* orthorhombic C4S2Sc8SeTe (Imm2, orthorhombic): HISS density of states within about 0.4 eV of the Fermi energy 0.082 states/eV per atom
* monoclinic Ca2GeS4 (P21/m, monoclinic), +2.4% uniaxial strain along [001]: GGA-PBEsol volume 22.4 Å3/atom
* rhombohedral AsMo3P2 (R32, rhombohedral), R32 order with 42% unlike pairs: WC (remark: doubtful: it includes the strain energy of another functional's geometry) relative energy vs. the R32 ordering with 67% heteroatomic pairs -14.23 meV/atom
* CaMgTi4O10 (Amm2): GGA-PBEsol (remark: doubtful) electron effective mass 1.24 m0